Relaxed structures from a DFT study of an O vacancy near the interface of GeO2 on Ge(111)

They can include metastable forms and reference structures, such as a clean host or a free molecule. Learned potentials proposed many of the starting structures, and made any amorphous part.

A periodic cell (Ge119H4O63, charge -1, net moment 1 μB), relaxed in r2SCAN:
186
Lattice="12.0419 0 0 -2.007 10.4286 0 0.332 0.7601 27.855" pbc="T T T"
Ge 4.233 0.221 0.755
Ge 6.205 3.684 0.807
Ge 2.112 3.616 0.945
Ge 4.124 7.223 0.86
Ge 11.953 0.297 0.973
Ge 0.004 7.161 0.96
Ge 10.116 3.757 1.134
Ge 8.164 0.234 1.163
Ge 8.193 7.281 1.187
Ge 0.069 9.562 1.472
Ge 4.177 2.521 1.635
Ge 2.108 6.019 1.587
Ge 6.118 6.034 1.613
Ge 0.087 2.572 1.833
Ge 4.104 9.474 1.782
Ge 8.112 2.571 1.853
Ge 10.125 6.043 1.973
Ge 8.113 9.534 2.041
Ge 0.088 9.55 4.043
Ge 4.139 2.551 4.125
Ge 2.095 6.034 4.085
Ge 6.12 6.034 4.116
Ge 4.111 9.511 4.227
Ge 0.108 2.571 4.27
Ge 8.108 2.586 4.291
Ge 10.131 6.034 4.384
Ge 8.135 9.523 4.431
Ge 4.103 4.881 4.939
Ge 2.131 1.395 4.996
Ge 6.104 1.398 5.047
Ge 2.068 8.35 4.958
Ge 10.128 1.441 5.104
Ge 0.139 4.886 5.066
Ge 8.074 4.902 5.097
Ge 6.093 8.318 5.065
Ge 10.185 8.374 5.103
Ge 4.098 4.877 7.414
Ge 2.118 1.4 7.481
Ge 6.119 1.41 7.5
Ge 10.126 1.438 7.537
Ge 0.136 4.875 7.514
Ge 8.08 4.906 7.549
Ge 2.083 8.347 7.457
Ge 6.097 8.322 7.522
Ge 10.145 8.359 7.564
Ge 4.117 0.239 8.296
Ge 8.122 0.227 8.302
Ge 12.128 0.264 8.328
Ge 2.139 3.715 8.34
Ge 6.058 3.729 8.332
Ge 10.121 3.77 8.307
Ge 0.104 7.177 8.346
Ge 4.075 7.162 8.312
Ge 8.105 7.211 8.401
Ge 10.116 3.783 10.747
Ge 2.158 3.73 10.825
Ge 6.042 3.726 10.799
Ge 4.092 7.146 10.787
Ge 0.097 7.159 10.794
Ge 2.135 10.675 10.751
Ge 6.134 10.661 10.753
Ge 10.115 10.707 10.78
Ge 8.077 7.2 10.891
Ge 0.104 9.512 11.448
Ge 0.089 2.632 11.525
Ge 8.091 2.581 11.453
Ge 4.13 9.469 11.528
Ge 2.092 6.04 11.717
Ge 6.051 6 11.745
Ge 10.114 6.062 11.677
Ge 8.123 9.537 11.682
Ge 4.107 2.505 11.755
Ge 0.104 9.486 13.842
Ge 8.1 2.615 13.854
Ge 0.097 2.67 13.952
Ge 4.175 9.449 13.96
Ge 10.08 6.035 14.15
Ge 2.036 6.074 14.22
Ge 8.131 9.556 14.174
Ge 4.091 2.442 14.296
Ge 5.999 5.933 14.261
Ge 1.926 1.293 14.749
Ge 10.102 1.55 14.68
Ge 6.266 1.294 14.773
Ge 10.203 8.395 14.803
Ge 2.104 8.496 14.803
Ge 8.082 4.823 14.852
Ge 6.142 8.299 14.915
Ge 0.025 4.898 15.014
Ge 3.9 4.74 15.131
O 6.997 0.758 16.34
O 1.229 1.073 16.402
O 9.995 2.195 16.36
H 8.236 4.618 16.357
O 10.65 8.57 16.549
O 2.088 9.085 16.526
O 6.337 8.305 16.717
O 3.521 4.294 16.827
Ge -1.28 10.112 17.349
O 3.879 7.123 17.36
Ge 0.322 5.204 17.509
O 6.199 5.586 17.644
O 1.072 6.804 17.59
Ge 5.552 7.209 17.824
Ge 2.37 7.913 17.798
Ge 10.255 1.508 17.922
O 9.119 10.422 17.907
Ge 7.077 1.277 17.988
O 6.296 2.838 18.002
Ge 2.482 4.084 18.242
O 10.847 5.621 18.323
O 2.776 2.386 18.621
O 8.689 1.291 18.668
O -0.119 10.025 18.659
O 11.29 2.659 18.775
Ge 6.71 4.343 18.762
O 4.191 10.512 18.885
O 8.438 4.371 18.996
O 8.603 7.186 19.299
Ge 9.517 5.685 19.424
O 2.425 8.462 19.448
O 5.784 7.69 19.484
Ge 2.376 1.003 19.594
O 3.261 5.02 19.558
Ge 3.108 9.932 20.101
O 5.968 4.379 20.341
Ge 7.335 7.877 20.293
O 7.588 9.595 20.369
O 3.818 0.605 20.489
Ge 11.77 2.458 20.458
O 1.038 1.333 20.668
Ge 4.325 4.664 20.881
O 0.313 4.01 20.99
O 9.984 5.532 21.092
O 10.337 1.877 21.261
O 4.019 9.643 21.544
O 0.493 6.714 21.668
Ge 7.841 10.681 21.701
O 3.779 3.287 21.818
O 7.227 7.031 21.827
Ge -0.525 5.28 21.895
O 4.463 6.041 21.944
O 0.302 9.526 22.541
O 9.212 9.997 22.549
O 6.376 10.793 22.629
Ge 5.856 6.612 22.835
Ge 0.858 7.896 22.894
Ge 3.919 9.038 23.176
H 11.283 4.896 23.333
O 2.546 7.955 23.289
O 2.019 1.82 23.421
H 8.578 0.645 23.536
Ge 3.321 2.987 23.466
O 5.294 8.062 23.628
Ge 0.054 10.58 23.929
O 6.336 5.383 24.018
O 2.718 4.464 24.186
O -0.091 7.454 24.3
Ge 9.16 9.782 24.266
O 3.998 10.331 24.355
O 4.629 2.396 24.481
O 8.704 8.13 24.501
O -1.326 10.19 24.895
O 8.003 10.913 24.924
O 1.311 10.322 25.118
Ge 4.802 0.808 25.24
O 9.978 3.116 25.734
Ge 2.904 5.064 25.815
Ge 6.163 5.457 25.772
O 9.231 5.783 25.842
Ge 0.419 6.781 25.816
O -0.139 5.126 25.885
O 2.151 6.635 25.939
Ge 8.476 7.336 26.025
O 4.511 5.503 26.283
O 6.775 7.019 26.277
Ge 10.147 1.488 26.353
Ge 10.347 4.621 26.568
O 5.207 0.998 26.908
O 6.851 4.26 26.865
O 2.342 3.956 27.035
O 11.7 1.325 27.141
O -0.156 7.809 27.081
O 8.732 0.993 27.241
H 4.442 8.138 27.197
O 8.927 8.407 27.31

A periodic cell (Ge119H4O63), relaxed in r2SCAN:
186
Lattice="12.0419 0 0 -2.007 10.4286 0 0.332 0.7601 27.855" pbc="T T T"
Ge 4.215 0.178 0.847
Ge 6.197 3.683 0.808
Ge 2.103 3.621 0.937
Ge 4.117 7.224 0.863
Ge 11.923 0.293 0.977
Ge -0.007 7.148 0.973
Ge 10.11 3.748 1.122
Ge 8.144 0.23 1.167
Ge 8.186 7.273 1.196
Ge 0.026 9.547 1.494
Ge 4.164 2.518 1.621
Ge 2.101 6.019 1.588
Ge 6.106 6.03 1.608
Ge 0.079 2.569 1.823
Ge 8.104 2.569 1.844
Ge 4.107 9.455 1.828
Ge 10.112 6.026 1.971
Ge 8.089 9.525 2.045
Ge 4.14 2.526 4.115
Ge 2.095 6.014 4.084
Ge 6.117 6.006 4.108
Ge 0.085 9.521 4.059
Ge 0.106 2.553 4.26
Ge 8.11 2.571 4.283
Ge 4.119 9.486 4.26
Ge 10.131 6.01 4.376
Ge 8.127 9.503 4.433
Ge 4.097 4.855 4.931
Ge 2.123 1.378 4.99
Ge 6.103 1.383 5.045
Ge 2.065 8.326 4.962
Ge 10.124 1.425 5.098
Ge 0.135 4.866 5.058
Ge 8.07 4.883 5.088
Ge 6.092 8.283 5.071
Ge 10.173 8.351 5.095
Ge 4.095 4.853 7.401
Ge 2.083 8.319 7.449
Ge 2.12 1.377 7.47
Ge 6.114 1.39 7.491
Ge 10.13 1.417 7.528
Ge 0.132 4.855 7.5
Ge 8.083 4.878 7.533
Ge 6.099 8.295 7.516
Ge 10.158 8.335 7.55
Ge 12.132 0.238 8.306
Ge 2.13 3.696 8.315
Ge 6.056 3.709 8.306
Ge 10.122 3.748 8.29
Ge 4.074 7.139 8.299
Ge 0.111 7.152 8.346
Ge 2.109 10.637 8.278
Ge 6.113 10.633 8.273
Ge 8.112 7.186 8.368
Ge 10.126 3.761 10.724
Ge 2.132 10.629 10.728
Ge 6.132 10.637 10.715
Ge 2.132 3.712 10.789
Ge 6.043 3.702 10.761
Ge 0.114 7.127 10.796
Ge 4.077 7.119 10.773
Ge 8.112 7.172 10.843
Ge 10.127 10.673 10.751
Ge 8.09 2.559 11.402
Ge 0.08 2.584 11.503
Ge 4.138 9.447 11.519
Ge 0.103 9.479 11.459
Ge 8.119 9.51 11.624
Ge 4.079 2.475 11.659
Ge 2.099 6.002 11.746
Ge 6.071 5.996 11.66
Ge 10.126 6.037 11.672
Ge 8.102 2.583 13.798
Ge 0.079 2.709 13.922
Ge 0.108 9.448 13.863
Ge 4.181 9.419 13.964
Ge 10.199 5.957 14.145
Ge 8.15 9.517 14.108
Ge 4.036 2.393 14.168
Ge 6.084 5.92 14.155
Ge 1.99 5.993 14.271
Ge 10.106 1.511 14.603
Ge 1.853 1.269 14.716
Ge 6.208 1.311 14.659
Ge 8.141 4.802 14.78
Ge 10.191 8.331 14.775
Ge 2.117 8.44 14.79
Ge 4.017 4.716 14.921
Ge 6.171 8.27 14.869
Ge 0.032 4.802 15.248
O 9.85 2.121 16.285
H 8.175 4.593 16.294
O 6.741 1.018 16.369
O 1.167 1.069 16.389
O 10.492 8.581 16.541
O 2.169 9.079 16.498
O 3.821 4.288 16.701
O 6.415 8.281 16.677
O 3.958 7.109 17.335
Ge -1.398 10.121 17.322
O 1.195 6.725 17.419
Ge 2.418 7.863 17.738
O 6.197 5.6 17.811
Ge 5.601 7.27 17.838
Ge 10.159 1.58 17.886
Ge 6.947 1.337 18.021
Ge 0.472 5.144 17.951
O 9.038 10.501 17.954
Ge 4.17 3.421 18.116
O 3.388 1.884 18.153
O 6.058 2.984 18.299
O 10.924 6.015 18.386
O 8.555 1.498 18.648
O -0.231 9.976 18.637
O 11.151 2.777 18.7
O 8.633 4.414 18.831
Ge 6.927 4.505 18.937
O 4.162 10.546 18.931
O 8.421 7.15 19.3
Ge 2.536 0.925 19.386
Ge 9.583 5.826 19.407
O 2.479 8.386 19.41
O 3.868 4.407 19.527
O 5.741 7.83 19.484
Ge 3.123 9.834 20.126
O 1.365 1.798 20.312
Ge 11.869 2.608 20.292
Ge 7.281 7.988 20.324
O 7.618 9.692 20.322
O 1.791 10.902 20.501
O 6.434 4.46 20.608
O 0.251 4.151 20.959
Ge 4.726 4.51 21.059
O 9.871 5.6 21.112
O 10.588 1.881 21.223
O 4.058 9.576 21.558
O 0.359 6.793 21.675
Ge 7.93 10.756 21.663
Ge -0.634 5.34 21.909
O 4.544 6.024 21.886
O 7.181 7.251 21.91
O 4.245 3.172 22.051
O 9.218 9.968 22.546
O 6.444 10.973 22.537
O 0.232 9.582 22.57
Ge 5.844 6.684 22.884
Ge 0.759 7.943 22.907
O 2.462 7.966 23.248
Ge 3.838 9.038 23.206
H 11.2 4.933 23.344
O 2.137 1.864 23.396
H 8.63 0.789 23.459
Ge 3.458 2.987 23.597
O 5.177 8.048 23.729
O 6.318 5.42 24.031
Ge 0.047 10.639 23.958
O 2.824 4.506 24.18
O -0.154 7.502 24.335
Ge 9.153 9.807 24.267
O 3.923 10.379 24.322
O 8.766 8.141 24.52
O 4.607 2.421 24.794
O -1.369 10.338 24.899
O 7.956 10.899 24.923
O 1.27 10.312 25.166
Ge 4.776 0.759 25.355
O 9.957 3.108 25.73
Ge 2.924 5.115 25.819
Ge 6.162 5.495 25.792
Ge 0.398 6.789 25.817
O -0.146 5.128 25.87
O 9.22 5.777 25.856
O 2.135 6.669 25.902
Ge 8.503 7.348 26.036
O 4.515 5.578 26.323
O 6.795 7.053 26.277
Ge 10.109 1.478 26.351
Ge 10.346 4.611 26.559
O 6.835 4.275 26.866
O 5.211 0.772 27.021
O 2.338 3.999 27.021
O -0.171 7.797 27.099
O 8.695 0.986 27.245
O 11.656 1.325 27.155
H 4.435 8.165 27.205
O 8.943 8.411 27.33

A periodic cell (Ge119H4O63, charge -2), relaxed in r2SCAN:
186
Lattice="12.0419 0 0 -2.007 10.4286 0 0.332 0.7601 27.855" pbc="T T T"
Ge 4.242 0.2 0.708
Ge 6.205 3.657 0.804
Ge 2.119 3.582 0.935
Ge 4.123 7.196 0.859
Ge 11.967 0.264 0.967
Ge 0.007 7.137 0.959
Ge 10.118 3.727 1.134
Ge 8.165 0.201 1.153
Ge 8.197 7.255 1.182
Ge 0.094 9.538 1.464
Ge 4.184 2.483 1.631
Ge 2.11 5.985 1.582
Ge 6.12 6.009 1.612
Ge 0.094 2.54 1.829
Ge 8.112 2.537 1.848
Ge 4.097 9.45 1.769
Ge 10.129 6.017 1.971
Ge 8.121 9.51 2.034
Ge 0.074 9.539 4.029
Ge 4.126 2.541 4.118
Ge 2.087 6.018 4.078
Ge 6.112 6.025 4.113
Ge 4.101 9.494 4.212
Ge 0.104 2.555 4.267
Ge 8.099 2.563 4.285
Ge 10.119 6.018 4.382
Ge 8.134 9.506 4.425
Ge 4.098 4.87 4.935
Ge 2.058 8.335 4.945
Ge 2.127 1.377 4.992
Ge 6.09 1.379 5.035
Ge 10.124 1.423 5.097
Ge 0.131 4.87 5.06
Ge 8.065 4.881 5.09
Ge 6.087 8.312 5.058
Ge 10.186 8.354 5.102
Ge 4.081 4.871 7.412
Ge 2.066 8.334 7.447
Ge 2.101 1.389 7.479
Ge 6.103 1.395 7.491
Ge 10.112 1.426 7.533
Ge 0.122 4.864 7.511
Ge 8.064 4.896 7.543
Ge 6.084 8.31 7.516
Ge 10.123 8.342 7.561
Ge 12.113 0.248 8.325
Ge 2.125 3.704 8.341
Ge 6.042 3.716 8.325
Ge 10.106 3.76 8.304
Ge 0.087 7.166 8.346
Ge 4.06 7.154 8.31
Ge 6.101 10.643 8.3
Ge 2.093 10.653 8.291
Ge 8.091 7.198 8.404
Ge 10.097 3.779 10.747
Ge 2.114 10.665 10.749
Ge 2.139 3.724 10.829
Ge 6.019 3.717 10.794
Ge 0.075 7.148 10.796
Ge 4.07 7.141 10.788
Ge 6.116 10.653 10.753
Ge 10.091 10.698 10.778
Ge 8.049 7.189 10.895
Ge 8.071 2.575 11.449
Ge 0.083 9.502 11.446
Ge 0.07 2.623 11.523
Ge 4.112 9.461 11.528
Ge 2.074 6.034 11.722
Ge 6.029 5.986 11.747
Ge 10.091 6.056 11.681
Ge 8.106 9.525 11.683
Ge 4.09 2.497 11.753
Ge 0.078 9.486 13.842
Ge 8.073 2.618 13.852
Ge 0.066 2.671 13.948
Ge 4.146 9.451 13.959
Ge 10.042 6.037 14.149
Ge 2.007 6.074 14.221
Ge 8.1 9.559 14.172
Ge 4.06 2.448 14.288
Ge 5.959 5.93 14.257
Ge 1.899 1.297 14.748
Ge 10.074 1.553 14.687
Ge 6.238 1.296 14.769
Ge 10.174 8.397 14.8
Ge 2.077 8.496 14.805
Ge 8.047 4.825 14.851
Ge 6.115 8.295 14.909
Ge -0.008 4.9 15.004
Ge 3.87 4.737 15.144
O 6.988 0.76 16.335
O 1.215 1.078 16.413
O 9.974 2.201 16.374
H 8.2 4.617 16.357
O 2.067 9.081 16.535
O 10.622 8.573 16.552
O 6.313 8.297 16.717
O 3.486 4.265 16.837
O 3.857 7.107 17.36
Ge -1.297 10.113 17.35
Ge 0.289 5.19 17.502
O 1.055 6.785 17.586
O 6.181 5.578 17.651
Ge 5.53 7.201 17.82
Ge 2.347 7.898 17.793
Ge 10.233 1.507 17.93
O 9.106 10.427 17.925
Ge 7.059 1.266 17.983
O 6.274 2.827 18.012
Ge 2.448 4.074 18.252
O 10.832 5.63 18.344
O 8.667 1.28 18.676
O 2.772 2.383 18.654
O -0.136 10.018 18.662
O 11.259 2.659 18.795
Ge 6.691 4.333 18.765
O 4.163 10.499 18.87
O 8.418 4.359 19.009
O 8.582 7.176 19.299
Ge 9.495 5.675 19.432
O 2.405 8.442 19.447
O 5.762 7.683 19.481
Ge 2.362 0.99 19.603
O 3.24 5.025 19.556
Ge 3.092 9.912 20.092
O 5.948 4.369 20.343
Ge 7.312 7.865 20.289
O 7.571 9.581 20.374
O 3.802 0.579 20.499
Ge 11.752 2.443 20.47
O 1.018 1.315 20.673
Ge 4.302 4.655 20.873
O 0.295 3.99 21.015
O 9.963 5.52 21.101
O 10.324 1.857 21.279
O 4.025 9.613 21.52
O 0.479 6.696 21.666
Ge 7.837 10.657 21.712
O 3.747 3.271 21.795
O 7.214 7.008 21.816
Ge -0.546 5.269 21.905
O 4.449 6.02 21.949
O 0.301 9.507 22.538
O 9.214 9.968 22.546
O 6.374 10.763 22.644
Ge 5.849 6.584 22.833
Ge 0.856 7.876 22.891
Ge 3.921 9.016 23.155
H 11.259 4.896 23.345
O 2.546 7.937 23.272
O 2.009 1.8 23.416
Ge 3.308 2.971 23.448
O 5.292 8.039 23.619
H 6.573 11.024 23.557
Ge 0.062 10.562 23.927
O 6.341 5.353 24.005
O 2.706 4.446 24.172
O -0.089 7.434 24.298
Ge 9.17 9.751 24.265
O 4.005 10.323 24.313
O 4.634 2.385 24.439
O 8.719 8.097 24.492
O -1.316 10.162 24.892
O 8.013 10.882 24.918
O 1.329 10.317 25.107
Ge 4.823 0.804 25.212
O 9.991 3.085 25.719
Ge 2.903 5.039 25.805
Ge 6.168 5.427 25.762
O 9.236 5.75 25.831
Ge 0.417 6.753 25.814
O -0.138 5.098 25.868
O 2.15 6.611 25.925
Ge 8.484 7.304 26.019
Ge 10.158 1.46 26.349
O 4.511 5.487 26.254
O 6.779 6.994 26.254
Ge 10.352 4.588 26.566
O 5.262 1.003 26.864
O 6.852 4.232 26.853
O 2.35 3.922 27.017
O 11.712 1.296 27.13
O -0.159 7.778 27.076
O 8.739 0.968 27.227
H 4.447 8.104 27.193
O 8.929 8.38 27.298

A periodic cell (Ge119H4O63), relaxed in r2SCAN:
186
Lattice="12.0419 0 0 -2.007 10.4286 0 0.332 0.7601 27.855" pbc="T T T"
Ge 4.212 0.225 0.79
Ge 6.198 3.677 0.787
Ge 4.119 7.214 0.853
Ge 11.936 0.3 0.989
Ge 2.106 3.608 0.959
Ge -0.004 7.148 0.951
Ge 10.097 3.751 1.13
Ge 8.15 0.235 1.194
Ge 8.185 7.269 1.165
Ge 0.041 9.552 1.468
Ge 2.1 6.014 1.58
Ge 6.111 6.023 1.596
Ge 4.172 2.526 1.652
Ge 0.071 2.576 1.834
Ge 4.093 9.465 1.778
Ge 8.097 2.575 1.86
Ge 10.113 6.035 1.966
Ge 8.101 9.516 2.036
Ge 0.097 9.525 4.045
Ge 4.154 2.531 4.139
Ge 2.101 6.011 4.082
Ge 6.125 6.006 4.106
Ge 4.113 9.494 4.221
Ge 0.108 2.553 4.266
Ge 8.113 2.578 4.294
Ge 10.139 6.021 4.379
Ge 8.134 9.499 4.424
Ge 4.105 4.86 4.943
Ge 2.128 1.379 4.991
Ge 2.075 8.329 4.952
Ge 6.087 8.295 5.049
Ge 6.116 1.379 5.056
Ge 10.127 1.419 5.094
Ge 0.139 4.864 5.064
Ge 8.081 4.889 5.1
Ge 10.184 8.366 5.102
Ge 4.111 4.851 7.417
Ge 2.105 8.324 7.439
Ge 2.131 1.377 7.474
Ge 6.137 1.388 7.506
Ge 10.136 1.408 7.524
Ge 0.14 4.844 7.508
Ge 6.1 8.309 7.498
Ge 8.098 4.878 7.55
Ge 10.167 8.352 7.565
Ge 0.098 0.262 8.338
Ge 2.143 3.69 8.332
Ge 6.074 3.707 8.329
Ge 10.133 3.726 8.31
Ge 4.091 7.14 8.299
Ge 0.13 7.152 8.315
Ge 2.125 10.643 8.278
Ge 6.132 10.633 8.309
Ge 8.107 7.199 8.351
Ge 2.157 10.647 10.725
Ge 2.173 3.696 10.814
Ge 6.062 3.697 10.79
Ge 10.127 3.718 10.753
Ge 0.143 7.13 10.752
Ge 4.122 7.125 10.77
Ge 8.084 7.189 10.818
Ge 6.158 10.634 10.766
Ge 10.133 10.707 10.801
Ge 0.12 9.48 11.404
Ge 8.083 2.545 11.5
Ge 10.119 6.043 11.524
Ge 4.145 9.447 11.525
Ge 0.115 2.635 11.612
Ge 4.119 2.469 11.727
Ge 2.134 6.005 11.696
Ge 6.085 5.983 11.717
Ge 8.154 9.496 11.683
Ge 0.172 9.465 13.789
Ge 8.108 2.566 13.918
Ge 10.09 6.012 13.95
Ge 4.236 9.44 13.958
Ge 0.142 2.686 14.089
Ge 6.079 5.902 14.231
Ge 2.199 6.045 14.201
Ge 8.18 9.51 14.196
Ge 4.143 2.405 14.254
Ge 10.135 1.501 14.651
Ge 10.275 8.324 14.709
Ge 1.998 1.246 14.761
Ge 8.16 4.813 14.838
Ge 2.165 8.456 14.757
Ge 6.252 1.246 14.861
Ge 0.07 5.096 14.921
Ge 6.168 8.26 14.917
Ge 4.057 4.67 15.157
O 9.897 1.994 16.343
H 8.391 4.738 16.34
O 1.379 0.812 16.388
O 6.608 0.615 16.511
O 1.916 8.949 16.482
O -1.123 8.264 16.55
O 6.248 8.332 16.704
O 3.93 4.221 16.834
Ge -0.308 6.427 17.096
O 3.813 7.102 17.319
Ge -1.164 9.918 17.382
O 9.143 10.117 17.603
O 6.816 3.051 17.701
Ge 10.269 1.204 17.838
O 6.301 5.722 17.752
Ge 5.479 7.256 17.854
Ge 2.379 7.963 17.86
Ge 7.085 1.359 18.015
Ge 2.463 3.994 18.039
O 10.42 5.848 18.056
O 0.979 6.947 18.163
O 8.701 0.952 18.549
O 2.998 2.271 18.591
O 11.324 2.322 18.653
Ge 6.748 4.395 18.805
O -0.174 9.96 18.798
O 8.42 7.462 19.237
O 6.097 0.869 19.34
O 8.392 4.582 19.381
Ge 9.372 6.013 19.446
O 2.764 8.71 19.352
O 3.22 4.952 19.47
O 5.632 7.926 19.457
Ge 2.394 1.04 19.626
Ge 3.149 10.161 20.23
Ge 11.727 2.481 20.348
O 5.846 4.112 20.254
Ge 7.17 8.051 20.309
O 7.481 9.74 20.493
O 0.095 4.147 20.622
O 1.061 1.473 20.681
O 1.654 10.908 20.696
Ge 4.234 4.572 20.795
O 10.156 6.149 20.977
O 10.32 1.992 21.261
O 4.049 9.709 21.64
Ge -0.492 5.393 21.717
O 0.73 6.674 21.7
O 7.135 7.018 21.73
O 3.675 3.242 21.808
Ge 7.798 10.838 21.799
O 4.456 5.946 21.88
O 0.241 9.466 22.617
O 9.189 10.127 22.597
O 6.354 10.986 22.75
Ge 5.804 6.564 22.787
Ge 0.906 7.874 22.94
H 11.229 4.86 23.093
Ge 3.949 9.061 23.249
O 2.569 8.003 23.405
O 1.983 1.79 23.503
Ge 3.295 2.948 23.466
O 5.309 8.027 23.608
H 8.58 0.746 23.675
O 6.328 5.37 23.998
Ge 0.037 10.546 23.985
O 2.723 4.433 24.21
O -0.076 7.354 24.302
Ge 9.153 9.788 24.29
O 4.627 2.356 24.459
O 8.69 8.127 24.473
O 4.037 10.297 24.492
O -1.339 10.147 24.962
O 7.975 10.865 24.999
O 1.31 10.295 25.163
Ge 4.789 0.799 25.271
O 9.943 3.1 25.748
Ge 6.163 5.446 25.748
Ge 2.918 5.026 25.832
O 9.25 5.786 25.821
Ge 0.428 6.73 25.832
O -0.125 5.075 25.952
O 2.156 6.589 26.005
Ge 8.474 7.33 25.995
O 4.524 5.473 26.303
O 6.78 7 26.276
Ge 10.125 1.482 26.384
Ge 10.328 4.607 26.565
O 6.865 4.258 26.859
O 5.141 1.058 26.95
O 2.372 3.917 27.066
O -0.156 7.783 27.081
O 11.682 1.35 27.171
H 4.432 8.131 27.192
O 8.708 1.004 27.28
O 8.923 8.39 27.297

A periodic cell (Ge119H4O63, charge +1, net moment 1 μB), relaxed in r2SCAN:
186
Lattice="12.0419 0 0 -2.007 10.4286 0 0.332 0.7601 27.855" pbc="T T T"
Ge 4.224 0.231 0.769
Ge 6.204 3.698 0.8
Ge 4.125 7.237 0.847
Ge 2.108 3.636 0.939
Ge -0.001 7.172 0.949
Ge 11.937 0.317 0.965
Ge 10.112 3.773 1.115
Ge 8.161 0.254 1.159
Ge 8.191 7.293 1.178
Ge 0.048 9.573 1.465
Ge 4.175 2.54 1.626
Ge 2.109 6.039 1.577
Ge 6.118 6.046 1.599
Ge 0.082 2.592 1.82
Ge 8.116 2.591 1.847
Ge 4.109 9.485 1.777
Ge 10.123 6.05 1.962
Ge 8.107 9.542 2.035
Ge 0.097 9.545 4.04
Ge 4.15 2.548 4.115
Ge 2.105 6.037 4.076
Ge 6.126 6.03 4.102
Ge 4.12 9.515 4.223
Ge 0.111 2.574 4.254
Ge 8.117 2.598 4.283
Ge 10.14 6.037 4.372
Ge 8.134 9.527 4.423
Ge 4.112 4.876 4.933
Ge 2.134 1.399 4.986
Ge 6.119 1.404 5.046
Ge 2.079 8.352 4.959
Ge 10.135 1.447 5.1
Ge 0.15 4.886 5.056
Ge 8.084 4.909 5.096
Ge 6.099 8.31 5.062
Ge 10.185 8.378 5.093
Ge 4.111 4.872 7.404
Ge 2.129 1.397 7.467
Ge 6.129 1.414 7.494
Ge 10.137 1.442 7.53
Ge 0.145 4.874 7.499
Ge 8.092 4.905 7.546
Ge 2.097 8.347 7.45
Ge 6.106 8.323 7.515
Ge 10.159 8.364 7.553
Ge 4.134 0.24 8.289
Ge 8.139 0.228 8.295
Ge 0.103 0.266 8.322
Ge 2.154 3.712 8.325
Ge 6.077 3.729 8.335
Ge 10.14 3.77 8.304
Ge 0.121 7.173 8.335
Ge 4.091 7.157 8.307
Ge 8.12 7.21 8.395
Ge 10.133 3.78 10.74
Ge 2.15 10.672 10.739
Ge 6.148 10.658 10.74
Ge 2.172 3.724 10.803
Ge 6.058 3.724 10.797
Ge 4.104 7.137 10.777
Ge 0.114 7.157 10.779
Ge 10.13 10.706 10.771
Ge 8.101 7.199 10.881
Ge 0.128 9.505 11.446
Ge 0.113 2.625 11.527
Ge 8.115 2.575 11.461
Ge 4.152 9.464 11.531
Ge 2.111 6.028 11.714
Ge 6.075 6.003 11.745
Ge 10.142 6.057 11.68
Ge 8.142 9.535 11.681
Ge 4.125 2.499 11.753
Ge 0.125 9.473 13.834
Ge 8.123 2.606 13.859
Ge 0.12 2.666 13.95
Ge 4.2 9.431 13.96
Ge 10.119 6.019 14.153
Ge 2.048 6.061 14.218
Ge 8.158 9.544 14.171
Ge 4.116 2.425 14.293
Ge 6.035 5.924 14.263
Ge 10.136 1.536 14.684
Ge 1.954 1.274 14.752
Ge 6.303 1.274 14.785
Ge 10.238 8.377 14.812
Ge 2.13 8.482 14.805
Ge 8.124 4.812 14.861
Ge 6.179 8.287 14.931
Ge 0.06 4.874 15.048
Ge 3.931 4.732 15.123
O 7.016 0.753 16.347
O 10.016 2.184 16.35
O 1.238 1.058 16.384
H 8.275 4.614 16.364
O 10.676 8.563 16.546
O 2.116 9.085 16.508
O 6.378 8.294 16.717
O 3.543 4.304 16.808
O 3.916 7.142 17.339
Ge -1.266 10.106 17.355
Ge 0.361 5.202 17.547
O 1.122 6.798 17.51
O 6.218 5.579 17.632
Ge 5.583 7.204 17.833
Ge 2.403 7.916 17.792
Ge 10.275 1.506 17.923
O 9.126 10.412 17.879
Ge 7.092 1.275 18.001
O 6.317 2.839 17.998
Ge 2.529 4.082 18.248
O 10.889 5.651 18.333
O 2.781 2.376 18.584
O 8.709 1.295 18.664
O -0.098 10.026 18.651
O 11.325 2.655 18.752
Ge 6.743 4.344 18.76
O 4.21 10.497 18.88
O 8.477 4.376 18.954
O 8.62 7.182 19.297
Ge 9.541 5.689 19.426
O 2.435 8.461 19.439
O 3.32 5.01 19.548
O 5.81 7.689 19.486
Ge 2.396 1.006 19.589
Ge 3.124 9.928 20.104
O 6.014 4.388 20.343
Ge 7.362 7.886 20.298
Ge 11.793 2.469 20.446
O 7.614 9.604 20.351
O 3.842 0.616 20.474
O 1.06 1.343 20.658
Ge 4.372 4.667 20.892
O 0.339 4.029 20.952
O 10.001 5.521 21.091
O 10.353 1.892 21.234
O 4.021 9.634 21.552
O 0.503 6.728 21.661
Ge 7.85 10.699 21.681
O 3.82 3.294 21.829
O 7.248 7.057 21.84
Ge -0.499 5.283 21.885
O 4.492 6.054 21.937
O 0.31 9.539 22.54
O 9.216 10.018 22.541
O 6.377 10.812 22.595
Ge 5.873 6.635 22.84
Ge 0.862 7.907 22.891
Ge 3.918 9.043 23.189
H 11.325 4.88 23.32
O 2.546 7.96 23.306
O 2.036 1.834 23.414
H 8.563 0.69 23.496
Ge 3.34 2.996 23.473
O 5.298 8.074 23.643
Ge 0.052 10.594 23.925
O 6.346 5.405 24.029
O 2.736 4.478 24.189
O -0.091 7.459 24.297
Ge 9.155 9.8 24.254
O 3.992 10.338 24.371
O 4.629 2.408 24.517
O 8.698 8.148 24.498
O -1.334 10.213 24.89
O 7.991 10.92 24.921
O 1.297 10.331 25.13
Ge 4.789 0.809 25.25
O 9.967 3.128 25.736
Ge 2.915 5.079 25.814
Ge 6.165 5.476 25.776
O 9.229 5.8 25.844
Ge 0.426 6.794 25.808
O -0.132 5.138 25.897
O 2.156 6.647 25.959
Ge 8.476 7.355 26.019
Ge 10.138 1.497 26.341
O 4.518 5.508 26.31
O 6.781 7.031 26.305
Ge 10.346 4.636 26.551
O 5.174 0.985 26.933
O 6.856 4.275 26.873
O 2.345 3.974 27.042
O 11.688 1.339 27.143
O -0.153 7.82 27.079
O 8.73 1.002 27.247
H 4.444 8.155 27.186
O 8.935 8.417 27.314
